First-principles data

ωB97M-V//ωB97X-D3(BJ) predicts that the gas-phase dissociative ionization e⁻ + AlMe(NH2) → Al(NH2)⁺ + CH3 + 2 e⁻ (remark: not checked against measurements) has a thermodynamic threshold energy at 0 K of 10.01 eV.

PBE0-D3(BJ)//ωB97X-D3(BJ) gives the fragmentation of an isolated RuO(OH)2 molecule into RuO(OH)⁻ and OH upon electron attachment (remark: not checked against measurements; a ground state's spin is unsure) a thermodynamic threshold energy at 0 K of 2.00 eV.

r²SCAN-D4//ωB97X-D3(BJ) predicts that the gas-phase dissociative electron attachment e⁻ + V(NEtMe) → V + NEtMe⁻ (remark: not checked against measurements; a ground state's spin is unsure) has a thermodynamic threshold energy at 0 K of 2.97 eV.

r²SCAN-D4//ωB97X-D3(BJ) gives dissociative electron ionisation of isolated Ni(C2H4) (products: Ni, C2H4⁺, 2 e⁻) (remark: not checked against measurements; an electronic state is unsure) a thermodynamic threshold energy at 0 K of 11.72 eV.

r²SCAN-D4//ωB97X-D3(BJ) predicts that the gas-phase dissociative electron attachment e⁻ + Ta(NEt)I3 → Ta(NEt)I2 + I⁻ (remark: not checked against measurements) has a thermodynamic threshold energy at 0 K of 0.50 eV.

CCSD(T)//ωB97X-D3(BJ) gives the gas-phase dissociative ionization e⁻ + MoMeF5 → MoMeF4 + F⁺ + 2 e⁻ (remark: not checked against measurements; some of this molecule's thresholds have a large triples correction) a thermodynamic threshold energy at 0 K of 20.53 eV.

CCSD(T)//ωB97X-D3(BJ) gives the gas-phase ion-pair process e⁻ + SbH2(SH) → SbH2⁺ + SH⁻ + e⁻ (remark: not checked against measurements) a thermodynamic threshold energy at 0 K of 8.81 eV.

CCSD(T)//ωB97X-D3(BJ) gives the process BBr2I(g) + e⁻ → BBrI(g) + Br⁺(g) + 2e⁻ (remark: not checked against measurements) a thermodynamic threshold energy at 0 K of 15.81 eV.

PBE0-D3(BJ)//ωB97X-D3(BJ) predicts that the gas-phase dissociative electron attachment e⁻ + ZrCl2(OiPr) → ZrCl2⁻ + OiPr (remark: not checked against measurements) has a thermodynamic threshold energy at 0 K of 3.92 eV.

B2GP-PLYP-D3(BJ)//ωB97X-D3(BJ) predicts that the gas-phase dissociative ionization e⁻ + Hf(SiH3)(OMe)3 → Hf(OMe)3⁺ + SiH3 + 2 e⁻ (remark: not checked against measurements) has a thermodynamic threshold energy at 0 K of 8.85 eV.

r²SCAN-D4//ωB97X-D3(BJ) gives the gas-phase ion-pair formation e⁻ + IrCp(OH2) → Ir(OH2)⁺ + Cp⁻ + e⁻ (remark: not checked against measurements; includes a large, rough spin-orbit shift; a ground state's spin is unsure) a thermodynamic threshold energy at 0 K of 9.34 eV.

r²SCAN-D4//ωB97X-D3(BJ) predicts that the OH⁻ + SO fragmentation channel in DEA to gaseous SO(OH) (remark: not checked against measurements) has a thermodynamic threshold energy at 0 K of 1.20 eV.

r²SCAN-D4//ωB97X-D3(BJ) predicts that the gas-phase DI channel e⁻ + SbOCl → 2e⁻ + SbO⁺ + Cl (remark: not checked against measurements) has a thermodynamic threshold energy at 0 K of 11.70 eV.

r²SCAN-D4//ωB97X-D3(BJ) predicts that the gas-phase dissociative ionization e⁻ + Re(OMe) → Re⁺ + OCH3 + 2 e⁻ (remark: not checked against measurements) has a thermodynamic threshold energy at 0 K of 10.34 eV.

r²SCAN-D4//ωB97X-D3(BJ) gives the dissociative attachment of a free electron to GaO2 (gas phase, products GaO⁻ and O) (remark: not checked against measurements) a thermodynamic threshold energy at 0 K of 0.92 eV.

PBE0-D3(BJ)//ωB97X-D3(BJ) predicts that the gas-phase dissociative ionization e⁻ + GaMe(OSiMe3) → GaMe⁺ + OSiMe3 + 2 e⁻ (remark: not checked against measurements) has a thermodynamic threshold energy at 0 K of 10.76 eV.

r²SCAN-D4//ωB97X-D3(BJ) gives the gas-phase ion-pair formation e⁻ + LaCl2(NMe2) → LaCl(NMe2)⁺ + Cl⁻ + e⁻ (remark: not checked against measurements) a thermodynamic threshold energy at 0 K of 6.88 eV.

r²SCAN-D4//ωB97X-D3(BJ) gives the gas-phase dissociative ionization e⁻ + SnMe(CF3) → Sn(CF3) + CH3⁺ + 2 e⁻ (remark: not checked against measurements) a thermodynamic threshold energy at 0 K of 12.38 eV.

r²SCAN-D4//ωB97X-D3(BJ) gives the gas-phase dissociative electron attachment e⁻ + Mo(CO)4(OH2) → Mo(CO)3(OH2)⁻ + CO (remark: not checked against measurements) a thermodynamic threshold energy at 0 K of 0.65 eV.

CCSD(T)//ωB97X-D3(BJ) gives the gas-phase dissociative electron attachment e⁻ + C2F5CN → CF2CN⁻ + CF3 (parent molecule: pentafluoropropionitrile) (remark: not checked against measurements) a thermodynamic threshold energy at 0 K of 1.82 eV.

ωB97M-V//ωB97X-D3(BJ) predicts that the gas-phase ion-pair formation e⁻ + ZrPhCl3 → ZrPhCl2⁺ (rearranged) + Cl⁻ + e⁻ (remark: not checked against measurements) has a thermodynamic threshold energy at 0 K of 8.18 eV.

ωB97M-V//ωB97X-D3(BJ) predicts that the gas-phase dissociative electron attachment e⁻ + Fe(CO)4(CNMe) → Fe(CO)4 + CNMe⁻ (as loosely held pieces) (CNMe: methyl isocyanide) (remark: not checked against measurements; far from the other functionals; the double hybrid and the other functionals disagree; a ground state's spin is unsure) has a thermodynamic threshold energy at 0 K of 1.80 eV.

PBE0-D3(BJ)//ωB97X-D3(BJ) gives the process LaFCl2(g) + e⁻ → LaCl2(g) + F⁺(g) + 2e⁻ (remark: not checked against measurements) a thermodynamic threshold energy at 0 K of 24.05 eV.

ωB97M-V//ωB97X-D3(BJ) predicts that the gas-phase dissociative ionization e⁻ + SbH2(SiMe3) → SbH2 + SiMe3⁺ + 2 e⁻ (remark: not checked against measurements) has a thermodynamic threshold energy at 0 K of 8.70 eV.

CCSD(T)//ωB97X-D3(BJ) predicts that the gas-phase electron-impact dissociative ionization AlF(OH)2 + e⁻ → OH⁺ + AlF(OH) + 2e⁻ (remark: not checked against measurements) has a thermodynamic threshold energy at 0 K of 18.45 eV.

B2GP-PLYP-D3(BJ)//ωB97X-D3(BJ) gives the gas-phase DI channel e⁻ + IrHF → 2e⁻ + IrF⁺ + H (remark: not checked against measurements; a ground state's spin is unsure) a thermodynamic threshold energy at 0 K of 12.25 eV.

PBE0-D3(BJ)//ωB97X-D3(BJ) gives the dissociative attachment of a free electron to WF3Cl3 (gas phase, products WF2Cl3⁻ and F) (remark: not checked against measurements) a thermodynamic threshold energy at 0 K of 1.07 eV.

ωB97M-V//ωB97X-D3(BJ) predicts that the gas-phase dissociative electron attachment e⁻ + Si(NMe2)4 → Si(NMe2)3⁻ + NMe2 (remark: not checked against measurements) has a thermodynamic threshold energy at 0 K of 3.18 eV.

PBE0-D3(BJ)//ωB97X-D3(BJ) predicts that gas-phase negative ion formation via e⁻ + BCl3(OH2) → BCl2(OH2) + Cl⁻ (remark: not checked against measurements) has a thermodynamic threshold energy at 0 K of 1.34 eV.

ωB97M-V//ωB97X-D3(BJ) predicts that the gas-phase dissociative ionization e⁻ + GeCl3(NEt2) → GeCl3 + NEt2⁺ (rearranged) + 2 e⁻ (remark: not checked against measurements) has a thermodynamic threshold energy at 0 K of 8.12 eV.

r²SCAN-D4//ωB97X-D3(BJ) gives the gas-phase dissociative ionization e⁻ + WO2(OiPr)2 → WO2(OiPr) + OiPr⁺ (rearranged) + 2 e⁻ (remark: not checked against measurements) a thermodynamic threshold energy at 0 K of 10.40 eV.

B2GP-PLYP-D3(BJ)//ωB97X-D3(BJ) predicts that the NH2⁻ + RuCl3 fragmentation channel in DEA to gaseous RuCl3(NH2) (remark: not checked against measurements) has a thermodynamic threshold energy at 0 K of 2.04 eV.